{"compound": "Si", "system": "Sb_Si–Au_Si, charge -1, spin 1/2, about Cs symmetry", "method": "DD-PBE0 on HSE06 geometries", "net spin on all the Au atoms [electrons]": 0.18, "net spin on all the Sb atoms [electrons]": 0.01, "net spin on all the Si atoms [electrons]": 0.81}